{"formula": "the reaction CCCC* → CCC* + C* on Si-terminated TaSi2(10-12)", "xc": "RPBE//rev-vdW-DF2", "remark": "not checked against measurements; the surface itself rearranges", "reaction energy E_rxn, non-interacting separate adsorbates [eV]": 0.60}
{"formula": "V_Al–O_N defect pair at the 180° domain wall on the (11-20) plane of wurtzite AlN", "case": "armchair inversion DW, two-site defect carrying charge -2 at (0.333, 0.667, 0) and (0.333, 0.667, -0.5) in the high-symmetry nonpolar cell, 1 per 107 Å² of DW, motion in the flat-wall approximation", "xc": "LDA on r2SCAN+rVV10 geometries", "remark": "not checked against measurements", "E_b of the pristine domain wall (same wall area) [eV]": 1.946}
{"formula": "2-atom indium cluster on the (111) surface of silicon, each top Si atom capped by one H", "case": "most stable configuration found, no reaction with the surface", "xc": "rev-vdW-DF2", "remark": "the same calculation in r2SCAN+rVV10 missed its lab check; rests on an intact structure that is metastable against reacting with the surface", "energy per atom to break the cluster up completely into isolated adatoms on the surface [eV]": 0.21, "E_(N−1) + E_1 − E_N (adsorbed clusters and isolated adatom) [eV]": 0.43, "average binding energy per atom of the supported cluster, free-atom reference (positive = bound) [eV]": 1.00}
{"formula": "Ru(chd)(CO)3 adsorbed on Ru(0001) precovered with 3.8 NH per nm²", "case": "1.59 nm² cell, chd: 1,3-cyclohexadiene", "xc": "rev-vdW-DF2", "total net Bader charge summed over the adsorbate atoms [e]": -1.43, "adsorption-induced work function change [eV]": -0.25, "highest harmonic vibrational frequency of the adsorbate [cm⁻¹]": 3101}